{"formula": "rhombohedral Y2Pt3Cu", "sg": "R-3m", "case": "cell parameters taken from Y2Ru3Cu", "xc": "PBEsol", "ρ(300 K) [uOhm cm]": 32}
{"formula": "monoclinic Ba2Rh2Si3Ge3", "sg": "C2", "case": "ε_[001] = -0.75%, uniaxial", "xc": "HSE06", "average volume per atom [A^3/atom]": 20}
{"formula": "tetragonal BeZnTe2", "sg": "P-4m2", "case": "ε_[001] = +0.75%, uniaxial", "xc": "HSE06+BSE", "refractive index at λ = 589 nm from the Bethe–Salpeter equation": 3.161}
{"formula": "monoclinic Ba2AgCuS4", "sg": "C2/m", "case": "cell parameters taken from Sr2AgCuS4", "xc": "HSE06", "lowest zone-centre optic mode frequency (negative when imaginary) [cm^-1]": -55.89}